{"compound": "monoclinic As2Se3", "space_group": "P21/c", "system": "interstitial Pt", "method": "DD-RSH-CAM", "distance from the Pt atom to its nearest neighbour, Se (charge +2) [Å]": 2.45, "distance from the Pt atom to its nearest neighbour, Se (charge 0) [Å]": 2.37, "distance from the Pt atom to its nearest neighbour, As (charge -2) [Å]": 2.40}